Crystal	Space group	System	Functional	Result
Cd2GeO6Sn	R3	Bi_Ge, 1/4 substitution	GGA-PBE	computed gap between filled and empty levels 0.000 eV
C3GePb3Sn	Cm	-	GGA-PBEsol	formation energy 1.11 eV/atom
Al4Ga2In2Se5Te3	Pm	-	PBE+D3(BJ)	electron effective mass 0.17 m_e
Mg4O5Zn(110) slab	C2/m	slab thickness = 8.5 Å	rigid-ion Morse (force field)	surface energy 2.31 J/m2